r2SCAN gives Sr$_{2}$BiAlO$_{5}$ (Pc, no. 7) a computed minimum direct band gap of 4.00 eV.
r2SCAN gives PtAu$_{2}$MoO$_{6}$ (Cmc2$_{1}$, no. 36) a mass per unit volume of 9.97 g cm⁻³, a ΔE vs. competing phases of 94 meV per atom and an E$_{coh}$ of 4.47 eV/atom.